DFT results

Within HSE06 on r2SCAN geometries, an O atom (bonded to 2 In and 2 Ga; 2.60 Å from the defect) at an O vacancy with one H 5.5 Å away (charge +1; as H on metal; the missing O was bonded to 1 In and 2 Ga; the metals nearest to the vacant site are Ga at 1.8 Å, Ga at 2.1 Å, In at 2.3 Å, Ga at 2.8 Å and Ga at 3.3 Å) in a-InGaZnO (In:Ga:Zn = 2:3:1) (remark: such values missed their lab check; a learned potential made the glass; the sign means little, as η is near 1) is found to have a ¹⁷O quadrupole coupling constant (C_Q) of 3.70 MHz.

Within HSE06-D3(BJ)//r2SCAN+rVV10, the ligand transfer F* + B(OCH3)3 → OCH3* + BF(OCH3)2, which hands OCH3 to a top Hf atom (originally bonded to 5 F and 3 O) on F-terminated m-HfO₂(-111) (18.3 F nm⁻²) (in-plane supercell area: 1.31 nm2) (remark: not checked against measurements; the starting site has a lower form; the surface is metastable, as it has a lower form) is found to have a reactant adsorption energy before reaction (negative means binding) of -0.90 eV and a ΔE (separated reactants → separated products, most stable surface structure found) of -0.42 eV.